DFT results

rVV10 gives a (11-20) slab of Ga1 N2 Y1 (space group #156) (thickness t = 7.0 Å) (remark: doubtful: it includes the strain energy of another functional's geometry) a surface energy of 1.04 J/m². SevenNet-l3i5 (machine-learned potential) gives the (100) surface of CePd2Si2 (space group I4/mmm) (8.3 Å film) a surface energy of 1.21 J/m². PET-MAD-S 1.6 (machine-learned potential) predicts that a (110) slab of Ag1 Al3 (space group #129) (thickness t = 6.1 Å) has a surface energy of 1.10 J/m². HSE gives a (11-20) slab of Ge4 S4 Sn1 Te1 (space group #160) (thickness t = 5.8 Å) (remark: doubtful: it includes the strain energy of another functional's geometry) a surface energy of 0.21 J/m². r²SCAN predicts that a (010) slab of Ag1 In1 S1 Te1 (space group #9) (thickness t = 4.3 Å) has a surface energy of 0.31 J/m². PET-MAD-S 1.6 (machine-learned potential) gives the (010) surface of LaZn2GaAl (space group Imm2) (10.5 Å film) a surface energy of 1.24 J/m². MACE-MPA-0 (machine-learned potential) predicts that a (100) slab of Ge3 Ni2 O8 (space group #12) (thickness t = 9.4 Å) has a surface energy of 0.78 J/m². HISS gives a (001) slab of Au1 Co8 (space group #139) (thickness t = 3.5 Å) (remark: doubtful: it includes the strain energy of another functional's geometry) a surface energy of 1.34 J/m². GGA-PBEsol predicts that a (11-20) slab of 211 MAX phase Hf2AlC (thickness t = 6.5 Å) has a surface energy of 2.45 J/m². PET-OMat-S (machine-learned potential) gives a (11-20) slab of C2 Se1 Sn1 Ti4 (space group #187) (thickness t = 8.0 Å) a surface energy of 1.87 J/m². vdW-DF2 gives a (10-10) slab of Ag3 As2 Ca3 Sb1 (space group #189) (thickness t = 6.2 Å) (remark: doubtful: it includes the strain energy of another functional's geometry) a surface energy of 0.79 J/m². GGA-PBEsol gives a (11-20) slab of Hg1 Sn1 Sr1 (space group #186) (thickness t = 7.4 Å) a surface energy of 0.74 J/m². BEEF-vdW gives the (11-20) surface of Gd2CCl (space group R-3m) (7.3 Å film) (remark: doubtful: it includes the strain energy of another functional's geometry) a surface energy of 1.06 J/m². r2SCAN+SOC gives a (001) slab of Ba3 Cu2 Si4 (space group #12) (thickness t = 8.7 Å) a surface energy of 0.89 J/m². HSE predicts that a (10-11) slab of Ag2 Li2 P2 Sr1 (space group #166) (thickness t = 7.4 Å) (remark: doubtful: it includes the strain energy of another functional's geometry) has a surface energy of 0.96 J/m². r2SCAN+rVV10 gives a (110) slab of Al1 Mg3 Sr4 (space group #123) (thickness t = 11.4 Å) (remark: doubtful: it includes the strain energy of another functional's geometry) a surface energy of 0.62 J/m². WC gives the (0001) surface of CoAl3 (space group P63/mmc) (15.0 Å film) (remark: doubtful: it includes the strain energy of another functional's geometry) a surface energy of 1.71 J/m². r²SCAN gives a (010) slab of As1 Pd2 Te1 (space group #14) (thickness t = 12.9 Å) a surface energy of 0.72 J/m². HSE predicts that the (10-10) surface of Hf2Ni4ZnAl (space group P-3m1) (10.5 Å film) (remark: doubtful: it includes the strain energy of another functional's geometry) has a surface energy of 2.44 J/m². GGA-PBEsol predicts that a (11-20) slab of C1 Rh1 V2 (space group #160) (thickness t = 7.1 Å) has a surface energy of 3.18 J/m². GAM predicts that the (110) surface of WPd3Cu2 (space group P4/mmm) (5.9 Å film) (remark: doubtful: it includes the strain energy of another functional's geometry) has a surface energy of 1.77 J/m². SevenNet-l3i5 (machine-learned potential) predicts that the (110) surface of Cd2OS (space group I-42d) (3.9 Å film) has a surface energy of 0.34 J/m². GGA-PBEsol predicts that a (311) slab of Ba1 Bi3 (space group #221) (thickness t = 9.1 Å) has a surface energy of 0.41 J/m². SOGGA predicts that a (10-10) slab of Al2 Co3 Mo3 (space group #155) (thickness t = 10.0 Å) (remark: doubtful: it includes the strain energy of another functional's geometry) has a surface energy of 2.62 J/m². GGA-PBEsol gives a (11-20) slab of Be1 H1 Sb1 Sr1 (space group #156) (thickness t = 16.8 Å) a surface energy of 0.85 J/m². GGA-PBEsol gives a (100) slab of Ir2 La1 Mg4 (space group #136) (thickness t = 8.4 Å) a surface energy of 1.35 J/m². r2SCAN+SOC predicts that the (001) surface of NdAsO4 (space group I41/a) (5.7 Å film) (remark: doubtful: it includes the strain energy of another functional's geometry) has a surface energy of 0.82 J/m². PET-OMat-S (machine-learned potential) predicts that the (010) surface of ScBiS2 (space group C2/c) (7.3 Å film) has a surface energy of 0.40 J/m². r²SCAN predicts that a (10-10) slab of Co7 Ti5 (space group #164) (thickness t = 12.4 Å) (remark: doubtful) has a surface energy of 2.47 J/m². HISS+SOC predicts that a (010) slab of Al1 Ga4 In1 Sb6 (space group #8) (thickness t = 19.6 Å) (remark: doubtful: it includes the strain energy of another functional's geometry) has a surface energy of 0.50 J/m². rev-vdW-DF2 predicts that a (001) slab of Rh3 Ti2 (space group #139) (thickness t = 22.4 Å) (remark: doubtful: it includes the strain energy of another functional's geometry) has a surface energy of 1.90 J/m². PET-OMAD-S (machine-learned potential) predicts that a (100) slab of Ba1 Cu1 Si1 (space group #129) (thickness t = 6.2 Å) has a surface energy of 0.52 J/m².